1. Ni2GeO4 (nickel germanate) in Fd-3m: LDA+SOC net magnetization 0.6 μB per atom
2. MnGa2Se4 (manganese gallium selenide) in I-4, up-up-down-down antiferromagnetic order: SOGGA net magnetization 0.0 μB per atom
3. PdPt4Ni3 in I4/mmm: TASK (remark: doubtful) net magnetization 0.6 μB per atom
4. MnTe2 in R-3m, -0.8% biaxial strain in the (0001) plane: rMS-RPBEl net magnetization 1.0 μB per atom
5. VAu2 in Cmcm, -4.5% axial strain in the [100] direction: LDA net magnetization 0.0 μB per atom
6. FeRh4AuGa2 in P4/mmm, +3% isotropic strain within the (001) plane: r²SCAN net magnetization 0.6 μB per atom
7. Cr3Se4 in P-1, +1.5% isotropic strain within the (001) plane: GGA-PBEsol net magnetization 0.0 μB per atom
8. URh2Si2 in Fmmm: HSE net magnetization 0.0 μB per atom
9. MnFe5PtCo in Amm2, at 5 GPa: WC net magnetization 2.1 μB per atom
10. Nb2MoCo in P4/mmm: SCAN+rVV10 net magnetization 0.3 μB per atom
11. ordered Fe3Ga0.5In0.5 in P4/mmm, in the Fe6GaAl lattice: GGA-PBEsol net magnetization 1.7 μB per atom
12. CoCu2 in P-3m1, -3% isotropic strain within the (0001) plane: LDA net magnetization 0.4 μB per atom